Crystal  Symmetry  Method  Average DOS within approximately ±0.2 eV of the Fermi level [states/eV per atom]
MnP-type tungsten phosphide  Pnma  r2SCAN  0.366